Simulation summary

We ran N12 on tetragonal MgCaK2As2 [P-4m2] (remark: doubtful) and found that its m_h* (harmonic average over directions) is 1.757 m0.
We ran PBEsol on Rb2K2BeP2 [R-3m] and found that its m_h* (harmonic average over directions) is 1.732 m0, its polycrystalline shear modulus in the Voigt-Reuss-Hill approximation is 7.28 GPa, its Hill Young's modulus E_H is 19.25 GPa, its elastic constant C11 is 31.58 GPa, its elastic constant C12 is 11.36 GPa and its elastic constant C13 is 8.44 GPa.
When LiNbOsPb [F-43m] is calculated with PBEsol, the m_h* (harmonic average over directions) is 0.481 m0, the polycrystalline shear modulus in the Voigt-Reuss-Hill approximation is 58.32 GPa, the Hill Young's modulus E_H is 156.7 GPa, the elastic constant C11 is 221.7 GPa and the elastic constant C12 is 139.9 GPa.
We ran LDA on tetragonal Al3As2Sb [I-4m2] and found that its m_h* (harmonic average over directions) is 0.200 m0.
When rhombohedral SnSr4Te5 [R-3m] is calculated with r2SCAN, the m_h* (harmonic average over directions) is 1.472 m0.
We ran LDA on orthorhombic CdCa2Te2S [Immm] and found that its m_h* (harmonic average over directions) is 0.472 m0.
When K4Li4TeSe3 [Pm] is calculated with PBEsol, the m_h* (harmonic average over directions) is 0.670 m0, the polycrystalline shear modulus in the Voigt-Reuss-Hill approximation is 14.78 GPa, the Hill Young's modulus E_H is 36.56 GPa, the highest Γ-point phonon frequency of the simulation cell is 327.9 1/cm, the alloy formation enthalpy from the Pnma parent compounds KLiTe and KLiSe is 8.705 meV atom⁻¹ and the Poisson's ratio (Voigt–Reuss–Hill average) is 0.237.
When monoclinic ordered Na0.4K0.6Br [C2/m] is calculated with r2SCAN, the m_h* (harmonic average over directions) is 1.336 m0.
When triclinic ordered BaSe1.5S0.5 [P1] is calculated with r2SCAN, the m_h* (harmonic average over directions) is 1.219 m0.
We ran r2SCAN on tetragonal ordered AlP0.6Sb0.4 [I-4m2] (remark: doubtful) and found that its m_h* (harmonic average over directions) is 0.317 m0.
When rhombohedral Sc2Te3 [R-3c] is calculated with mBJ, the m_h* (harmonic average over directions) is 0.218 m0.
We ran HISS on orthorhombic ordered Cd0.75Zn0.25S0.25Te0.75 [Amm2] and found that its m_h* (harmonic average over directions) is 0.262 m0.